- La2PtP2 (space group No. 194): r2SCAN absorptive part of the interband relative permittivity at 0.5 eV 11, absorptive part of the interband relative permittivity at 0.75 eV 6.5, absorptive part of the interband relative permittivity at 1 eV 7.1, absorptive part of the interband relative permittivity at 1.25 eV 11, absorptive part of the interband relative permittivity at 1.5 eV 13, absorptive part of the interband relative permittivity at 2 eV 11
- Y3Ni2Sn4 (space group No. 12): r2SCAN D(E_F) 0.45 per eV per atom
- VWSi4 (space group No. 12): r2SCAN optical dielectric constant (real part, 633 nm) 18, imaginary part of the dielectric function at 633 nm 8.5
- BaAlRuO6 (space group No. 149): r2SCAN DOS effective mass m_d* of the conduction band 7.2 m_0, effective density of states in the conduction band at 300 K 4.8e+20 per cm³, ΔE to next CB (same spin) 0.09 eV, hole effective mass 4.0 m_0, density-of-states mass m_d* for holes 3.4 m_0, valence-band effective DOS at 300 K 1.6e+20 per cm³
- SrPt3O4 (space group No. 223): r2SCAN absorption cross section per particle volume (C_abs/V) for a small sphere immersed in water, 400 to 700 nm 18 μm²/μm³, absorption cross section per particle volume (C_abs/V) for a small sphere immersed in water, 700 to 1350 nm 8.0 μm²/μm³
- Cs7Au5H2 (space group No. 71): r2SCAN D(E_F) 0.47 per eV per atom
- YAlTeO6 (space group No. 163): r2SCAN valence-band hole effective mass within the ab plane 5.6 m_0, m_h* (∥ c) 2.7 m_0
- VCrIrAl (space group No. 216): r2SCAN on-site magnetic moment m_V -1.13 μB, on-site magnetic moment m_Cr 2.01 μB, on-site magnetic moment m_Ir 0.10 μB
- SmHoO2Se (space group No. 11): r2SCAN DOS effective mass m_d* of the conduction band 1.2 m_0, effective density of states in the conduction band at 300 K 3.2e+19 per cm³, energy distance from the lowest conduction band to the next 0.00 eV, hole effective mass 0.87 m_0, density-of-states mass m_d* for holes 2.4 m_0, valence-band effective DOS at 300 K 9.6e+19 per cm³
- Sm3GaO6 (space group No. 36): r2SCAN shear modulus 61.2 GPa, modulus of elasticity 161 GPa, Poisson coefficient 0.31, density 7.19 g/cm3, inverse volume compressibility 144 GPa, universal anisotropy 0.30
- Ca2AgGa7 (space group No. 99): r2SCAN average atomic basin volume of calcium from Bader analysis 14.7 Å3, average atomic basin volume of silver from Bader analysis 24.4 Å3, average atomic basin volume of gallium from Bader analysis 20.6 Å3
- La2MgCrO6 (space group P-1): r2SCAN+U K/G 2.22, compressional wave velocity 6.46 km s⁻¹, v_t 3.42 km s⁻¹, average elastic wave velocity v_m 3.83 km s⁻¹, θ_Debye 501 K, theoretical minimum κ_L 1.4 W/mK
- Hf2Cr3Mn (space group C2/m): r2SCAN abs(m_spin) on Cr (SOC) 2.47 μB, abs(m_spin) on Mn (SOC) 2.91 μB, net μ_spin (SOC) 0.06 μB per formula unit
- otavite (cadmium(II) carbonate): r2SCAN shifted to the HSE06 gap photon energy hν at the 1 per micron onset of direct absorption 5.99 eV, calculated onset–gap separation (E_onset − E_gap) 1.25 eV, photon energy hν at the 10 per micron onset of direct absorption 6.71 eV, direct optical absorption coefficient α at λ = 589 nm 0.00 per μm, ideal solar cell efficiency η (thickness L = 0.5 μm, direct absorption) 0.0 %
- RbYHgS3 (space group No. 63): r2SCAN+rVV10 nearest-neighbour Hg–S distance 2.46 Å, nearest-neighbour Y–S distance 2.78 Å, nearest-neighbour Rb–S distance 3.31 Å
- Sn3P4 (space group No. 12): r2SCAN number of 5s electrons per tin atom in filled states 1.5, occupied Sn 5s band centre relative to E_F -7.34 eV, number of 5p electrons per tin atom in filled states 2.1, number of 3p electrons per phosphorus atom in filled states 3.6, occupied P 3p band centre relative to E_F -3.68 eV
- TaVFe2 (space group No. 123): r2SCAN shear modulus 70.4 GPa, modulus of elasticity 182 GPa, Poisson coefficient 0.29, density 10.6 g/cm3, inverse volume compressibility 144 GPa, universal anisotropy 0.11
- PdS2O5 (space group No. 63): r2SCAN+rVV10 electron effective mass m* 2.00 m_0
- Mn5PdS8 (space group No. 216): r2SCAN calculated bandgap 0.00 eV
- Ti2Ta2NbC5 (space group No. 160): r2SCAN number of 3d electrons per titanium atom in filled states 2.7, occupied Ti 3d band centre relative to E_F -3.54 eV, number of 5d electrons per tantalum atom in filled states 3.7, number of 4d electrons per niobium atom in filled states 3.9, number of 2p electrons per carbon atom in filled states 3.4, occupied C 2p band centre relative to E_F -4.22 eV
- LaYO2 (space group No. 166): r2SCAN (remark: metallic, and in good metals electrons carry most of the heat) K/G 2.33, compressional wave velocity 5.50 km s⁻¹, v_t 2.88 km s⁻¹, average elastic wave velocity v_m 3.22 km s⁻¹, θ_Debye 348 K, theoretical minimum κ_L 0.82 W/mK
- Ti6Mn5Rh (space group No. 71): r2SCAN magnetization M 0.28 μB/atom
- ordered Ba0.8Ca0.2F2 (space group No. 87): r2SCAN bulk elastic modulus 65 GPa
- Rb2Cd2PdBr8 (space group C2/m): r2SCAN+rVV10 average Bader charge of Rb 0.85 e, average Bader charge of Cd 1.08 e, average Bader charge of Pd 0.44 e, average Bader charge of Br -0.54 e
- C24H44N2O4 (space group P-1): r2SCAN+rVV10 electron mass parallel to the a-axis 2.8 m_0
- Na2CoSe2 (space group No. 72): r2SCAN nearest-neighbour Co–Se distance 2.42 Å, nearest-neighbour Na–Se distance 2.92 Å
- TiPtGa (space group No. 8): r2SCAN average atomic basin volume of titanium from Bader analysis 10.5 Å3, average atomic basin volume of platinum from Bader analysis 24.9 Å3, average atomic basin volume of gallium from Bader analysis 15.7 Å3
- PbTe2 (space group No. 205): r2SCAN+rVV10 splitting of the top two valence bands 0.00 eV
- CsTlFe2Br8 (space group No. 2): r2SCAN+U+rVV10 abs(m_spin) on Fe (SOC) 3.88 μB
- Li2GeVO5 (space group No. 129): r2SCAN+U bulk elastic modulus 104 GPa
- Ti3Zn (space group No. 223): r2SCAN magnitude of e²qQ/h at the Zn site 0.425 MHz, position of the highest-frequency peak in the zinc NQR spectrum 0.127 MHz
- Na2AmIO6 (space group No. 148): r2SCAN formation enthalpy -1.64 eV per atom